Crystal	Symmetry	Case	Functional	Remark	Result
Ge4SeTe3	Pm	+1.6% uniaxial strain along [100]	rev-vdW-DF2	doubtful: the gap is so narrow that the bands may be inverted	CBM effective mass 0.42 m_0
titanium zirconium carbide (TiZr₂C₂)	#71	(001) plane strained biaxially by +3%, remaining dimensions unchanged	PET-OMat-S (machine-learned potential)	-	elastic strain energy 29.33 meV/atom; average in-plane normal stress (+ tensile, − compressive) 10.02 GPa